{"formula": "[Sb(H3SiO4)(OH)2(H2O)] in water", "case": "seesaw, singlet, ligand bound by 1 O, protonated at O ×3; ligand, in any protonation state: silicate", "xc": "ωB97M-V/SMD//B3LYP-D4 with no outer waters", "intrinsic atomic orbital partial charge on antimony [e]": 1.64, "net charge on the H3SiO4 ligand from IAO population analysis [e]": -0.73, "IAO charge on the water ligand [e]": 0.09, "mean q_IAO per OH ligand [e]": -0.51, "IAO partial charge of the most positively charged hydrogen atom [e]": 0.425}